Simulation summary

m-HfO2, Al-for-Hf substitution neighboring a H interstitial, charge -1, spin 1/2, about C1 symmetry, nucleus: O with 4 Hf at 2.13 to 2.24 Å, 3.87 Å from the atom with the most spin by DD-PBE0 on HSE06 geometries (remark: this charge is never the stable one) => isotropic ¹⁷O hyperfine coupling a -2.04 MHz, axial ¹⁷O hyperfine coupling b (A∥ = a + 2b) -3.69 MHz, quadrupole coupling eQVzz/h of ¹⁷O -0.89 MHz, net spin on the atom (in its Voronoi cell) 0.046 electrons
amorphous SiO2 with 4.1 OH per nm², etch step (*O)2SiF(OH) + HCl(g) → (*O)2SiClF + H2O(g) (HCl replacing OH), at a site where one Si atom starts bonded to F at 1.59, O at 1.59, O at 1.61, O at 1.63 Å, 1.45 nm² cell by RPBE//r2SCAN+rVV10 (remark: not checked against measurements; one patch of a glass that a learned potential made; one site of one small amorphous model; the reference surface relaxed to a lower form; the surface is metastable, as it has a lower form) => adsorption energy before reaction (negative if bound) 0.04 eV, reaction energy (from the separated reactants to the separated products) 0.35 eV, reaction energy (from the separated reactants to the adsorbed products, before desorption) 0.13 eV, desorption energy of the gaseous product 0.21 eV
amorphous TiO2 with 4.1 OH/nm², acetylacetone (enol) adsorbed, 1.46 nm² periodic slab model by transition-state theory on ωB97M-V//r2SCAN+rVV10 (remark: not checked against measurements; one patch of a glass that a learned potential made) => Arrhenius activation energy of molecular desorption (250 °C) 1.14 eV, log10 of the rate constant of molecular desorption in s⁻¹ (150 °C) 4.9, log10 of the rate constant of molecular desorption in s⁻¹ (250 °C) 7.5, log10 of the rate constant of molecular desorption in s⁻¹ (350 °C) 9.3, log10 of the rate constant of molecular desorption in s⁻¹ (450 °C) 10.5
Ni–Ag pair (neutral atoms, isolated), lowest-lying state found, central collision (b = 0), energy in the centre-of-mass frame by scalar-relativistic MP2 (remark: not checked against measurements; less sure, as one determinant describes the pair poorly) => distance of closest approach (at 30 eV) 1.332 Å
In on Al's site near the interface of amorphous Al2O3 on amorphous InGaZnO4, 1.4 Å into the amorphous Al2O3 from interface 1, at a site bonded to 4 O by TASK (remark: one site in one model; shallow levels aren't counted) => stable charge across the gap of amorphous InGaZnO4 0.00 e
pristine α-Al2O3(0001), band of the antisymmetric C-H stretch of CH3 bonded to N (one mode per cell) at the reacting site after the step SiMe3(NMe2) → SiMe3* + NMe2*, slab model with a cell area of 1.4 nm² by r2SCAN+rVV10 (remark: not checked against measurements; the product may have lower forms) => infrared intensity (per cell, field normal to the surface) 6.4 km/mol
fragmentation of an isolated Ru(CO)4(PH3) molecule into Ru(CO)4⁻ and PH3 upon electron attachment by PBE0-D3(BJ)//ωB97X-D3(BJ) (remark: not checked against measurements) => thermochemical threshold energy at 0 K -0.64 eV
In-Ga-Zn oxide (amorphous, 1:1:2 metal atomic ratio), O atom (bonded to 2 In and 1 Ga; to 3 In and 1 Ga without the defect; 3.40 Å from the defect) at an O vacancy (charge 0; the missing O was bonded to 3 In and 1 Zn; nearest metals In at 1.8 Å, Zn at 1.8 Å, In at 2.2 Å, In at 2.9 Å and Zn at 3.7 Å) by r²SCAN (remark: not checked against measurements; a learned potential made the glass; with the core hole its sign may differ) => initial-state O 1s binding-energy shift (relative to its element's mean in the defect-free film) 0.61 eV, initial-state O 1s binding-energy shift (relative to the same atom without the defect) -0.10 eV
low-density a-InGaZnO4 model with ρ = 5.53 g·cm⁻³, O atom (bonded to 2 Ga and 1 Zn at 1.82 to 1.94 Å), non-defective cell, melt-quench realization 8 by r2SCAN with semicore states (remark: such values missed their lab check; a learned potential made the glass) => quadrupole coupling C_Q of ¹⁷O 5.22 MHz
gas-phase dissociative electron attachment e⁻ + AsH2(iPr) → AsH2⁻ + iPr by B2GP-PLYP-D3(BJ)//ωB97X-D3(BJ) (remark: not checked against measurements) => thermochemical threshold energy at 0 K 1.28 eV
amorphous indium gallium oxide with an atomic In:Ga ratio of 1:1, O atom (bonded to 2 In and 1 Ga; 2.81 Å from the defect) at an O vacancy holding two H (charge 0; as two H on metals; the missing O was bonded to 1 In and 2 Ga; nearest metals Ga at 1.8 Å, In at 2.1 Å, Ga at 2.9 Å, Ga at 3.0 Å and Ga at 3.3 Å) by LAK on r2SCAN geometries (remark: such values missed their lab check; a learned potential made the glass; includes a lasting rearrangement of the glass) => quadrupole coupling C_Q of ¹⁷O 5.23 MHz
Al2O3 on Al0.25Ga0.75N(0001), Al atom (bonded to 3 O at 1.73 to 1.79 Å; 1.9 Å from the defect's centre; 4.6 Å into the amorphous Al2O3 from the interface at the Ga face (0001) of Al0.25Ga0.75N) at an O vacancy (charge +1; spin moment 1 μB; 4.8 Å into the amorphous Al2O3 from the interface at the Ga face (0001) of Al0.25Ga0.75N) in a stack by HSE06 (remark: one small model of the interface; the glass has partly ordered; atoms move off their sites) => intrinsic-atomic-orbital (IAO) charge of Al (ground state) 1.14 e